DFT results

Crystal & Symmetry & Method & Number of electrons in occupied 3d states per Zn atom & Occupied Zn 3d band center relative to the Fermi level [eV] \\
\hline
HfZrPdZn & P4mm & r2SCAN & 9.9 & -7.50 \\